Simulation summary

CuLiCO3 [P21/c], Zn_Cu center by HSE06 => E(+1/0) - E_VBM 1.68 eV, E_CBM - E(+1/0) 1.88 eV, E(0/-1) - E_VBM 1.90 eV, E_CBM - E(0/-1) 1.67 eV
ordered Cd0.2Zn0.8Se0.8S0.2 [Imm2], Co_Zn center, Wyckoff 4d, x = 0, y = 0.4, z = 0.02 by r2SCAN with HSE06 band edges => E(+1/0) - E_VBM 0.02 eV, E_CBM - E(+1/0) 2.28 eV
beta-Ga2O3 [C2/m], H on O's site, site 4i at 0.5 0 0.76 by r2SCAN with HSE06 band edges (remark: further charges may be stable) => E(+1/-1) - E_VBM 4.13 eV, E_CBM - E(+1/-1) 0.05 eV
Si2(CN2)N2 [Aea2], interstitial Ti by r2SCAN with HSE06 band edges => E(0/-1) - E_VBM 3.74 eV, E_CBM - E(0/-1) 2.03 eV, E(-1/-2) - E_VBM 4.27 eV, E_CBM - E(-1/-2) 1.50 eV
GeS2 (germanium disulfide) [P42/nmc], S_Ge center by DD-RSH-CAM => E(+2/+1) - E_VBM 0.27 eV, E_CBM - E(+2/+1) 2.53 eV, E(+1/0) - E_VBM 1.42 eV, E_CBM - E(+1/0) 1.39 eV, E(0/-1) - E_VBM 1.46 eV, E_CBM - E(0/-1) 1.35 eV
AuPS4 [P-1], Ho on Au's site, site 1h at 0.5 0.5 0.5 by DD-RSH-CAM (remark: 4f levels left out) => E(+1/0) - E_VBM 0.44 eV, E_CBM - E(+1/0) 1.98 eV, E(0/-1) - E_VBM 1.94 eV, E_CBM - E(0/-1) 0.49 eV, E(-1/-2) - E_VBM 2.14 eV, E_CBM - E(-1/-2) 0.29 eV
Lu3ScO6 [R-3], Zr on Sc's site, site 3b at 0 0 0.5 by HSE06 => E(+1/0) - E_VBM 5.27 eV, E_CBM - E(+1/0) 0.68 eV, E(0/-1) - E_VBM 5.42 eV, E_CBM - E(0/-1) 0.53 eV
PtZnLa2O6 [P21/c], Al_Zn center by r2SCAN with HSE06 band edges => E(+1/0) - E_VBM 2.47 eV, E_CBM - E(+1/0) 0.88 eV
GaSe [P-6m2], Se vacancy, site 2g at 0 0 0.35 by DD-RSH-CAM => E(0/-1) - E_VBM 1.44 eV, E_CBM - E(0/-1) 0.76 eV, E(-1/-2) - E_VBM 1.88 eV, E_CBM - E(-1/-2) 0.32 eV
rutile SnO2 [P42/mnm], Al on Sn's site next to Ga on Sn's site by r2SCAN => E(-1/-2) - E_VBM 0.72 eV
ScSbTe3 [Pnma], Zr_Sc center by HSE06 => E(+1/0) - E_VBM 1.05 eV, E_CBM - E(+1/0) 0.10 eV
beta-silicon nitride, O_i-Al_Si by r2SCAN (remark: the host may rearrange around Al_Si–O_i(-3)) => E(-1/-3) - E_VBM 2.27 eV
CdAsP [I212121], S_P center by r2SCAN with HSE06 band edges => E(+1/0) - E_VBM 1.13 eV, E_CBM - E(+1/0) 0.02 eV
Ga2MgSiAs4 [I-42m], H_i center by r2SCAN with HSE06 band edges => E(+1/-1) - E_VBM 0.88 eV, E_CBM - E(+1/-1) 0.67 eV
La(CN2)Cl [P21/m], Cl on N's site, site 2e at 0.12 0.25 0.88 by DD-RSH-CAM => E(0/-2) - E_VBM 4.45 eV, E_CBM - E(0/-2) 1.11 eV, E(-2/-4) - E_VBM 4.79 eV, E_CBM - E(-2/-4) 0.77 eV
ScBa2O3F [I4mm], Sc_Ba center, at (0, 0, 0.28), Wyckoff 2a by HSE06 => E(+1/0) - E_VBM 4.13 eV, E_CBM - E(+1/0) 0.91 eV